When scrutinyite-type stannic oxide is calculated with HSE06+BSE, the 50th-percentile optical transition energy is 8.337 eV.
We ran r2SCAN on Rb2Sn2AsBi (space group P3m1) and found that its 50th-percentile optical transition energy is 2.775 eV.
When InGaPSb (space group P222₁) is calculated with r2SCAN, the 50th-percentile optical transition energy is 3.540 eV.
When LiIn₂AsS₂ (space group I4̄m2) is calculated with N12, the 50th-percentile optical transition energy is 4.703 eV.
We ran rMGGAC on Cs₃Rb₃TeSe₅ (space group P31m) (1 + 1 superlattice) and found that its 50th-percentile optical transition energy is 6.710 eV.
We ran RS-DDH on AlGaSSe2 (space group Imm2) (1 + 1 superlattice) and found that its 50th-percentile optical transition energy is 7.255 eV.
When magnesium sesquicarbide (Mg₂C₃) (space group C2/m) is calculated with HSE06+BSE, the 50th-percentile optical transition energy is 5.103 eV.
When magnesium metastannate (MgSnO₃) (space group Cmcm) is calculated with SCAN, the 50th-percentile optical transition energy is 9.673 eV.
We ran PBEsol on the barium lead titanium oxide BaPbTi₂O₆ (space group P4mm) (1 + 1 superlattice) and found that its 50th-percentile optical transition energy is 5.798 eV.
When Mg2SnGeO6 (space group C2/m) (1 + 1 superlattice) is calculated with r2SCAN, the 50th-percentile optical transition energy is 10.59 eV.
We ran MS2 on Ba2CPNBr2 (space group Cm) and found that its 50th-percentile optical transition energy is 7.142 eV.
When Ag₄Si₂TeSSe₄ (space group Pmc2₁) (2 + 2 superlattice) is calculated with mBEEF, the 50th-percentile optical transition energy is 4.866 eV.
We ran r2SCAN on Cu₄Ge₂TeSSe₄ (space group Cm) (1 + 1 superlattice) and found that its 50th-percentile optical transition energy is 2.424 eV.
When KNaPo (space group P4/nmm) is calculated with r2SCAN, the 50th-percentile optical transition energy is 4.719 eV.
When the strontium calcium titanium oxide SrCaTi₂O₆ (space group P4/mmm) (1 + 1 superlattice) is calculated with r2SCAN, the 50th-percentile optical transition energy is 6.308 eV.
When Rb2Pb2AsBi (space group P3m1) is calculated with HSE06, the 50th-percentile optical transition energy is 2.886 eV.
We ran PBEsol on the barium mercury oxide BaHgO₂ (space group R3̄m) and found that its 50th-percentile optical transition energy is 6.563 eV.
We ran PBEsol+D3 on zinc metasilicate (ZnSiO₃) (space group R3c) and found that its 50th-percentile optical transition energy is 11.37 eV.
When CuBS₂ (space group I4̄2d) is calculated with B3LYP, the 50th-percentile optical transition energy is 7.673 eV.
When NaLiSc2S4 (space group P3m1) (2 + 2 superlattice) is calculated with revM11, the 50th-percentile optical transition energy is 12.25 eV.
When K2TaNbO6 (space group R3m) (2 + 2 superlattice) is calculated with HSE06, the 50th-percentile optical transition energy is 9.125 eV.
When RbKO2 (space group Aem2) (1 + 1 superlattice) is calculated with HSE06, the 50th-percentile optical transition energy is 11.90 eV.
When Mg3ZnS4 (space group P-43m) is calculated with GW (G₀W₀@PBEsol), the 50th-percentile optical transition energy is 8.352 eV.
We ran LDA on the Be-Co-Al compound Be₄CoAl (space group F4̄3m) and found that its 50th-percentile optical transition energy is 2.313 eV.
When the scandium aluminum gallium nitride Sc₂AlGaN₄ (space group Pm) (2 + 2 superlattice) is calculated with r2SCAN, the 50th-percentile optical transition energy is 6.720 eV.
We ran r2SCAN on the copper aluminum gallium sulfide Cu₂AlGaS₄ (space group P222₁) (2 + 2 superlattice) and found that its 50th-percentile optical transition energy is 6.196 eV.
We ran HSE06 on ordered Mg₀.₇₅Zn₀.₂₅Se (space group P4̄3m) and found that its 50th-percentile optical transition energy is 7.088 eV.
We ran HSE06 on B1 magnesium telluride and found that its 50th-percentile optical transition energy is 5.109 eV.
When indium vanadate (InVO₄) (space group I4₁/a) is calculated with r2SCAN, the 50th-percentile optical transition energy is 6.272 eV.
We ran PBEsol0 on TiGeO₄ (space group I4₁/a) and found that its 50th-percentile optical transition energy is 8.761 eV.
We ran RS-DDH on CaMgPN₃ (space group Cm) (2 + 2 superlattice) and found that its 50th-percentile optical transition energy is 10.57 eV.
We ran LDA on PbSeS (space group P2₁2₁2) (2 + 2 superlattice) and found that its 50th-percentile optical transition energy is 2.666 eV.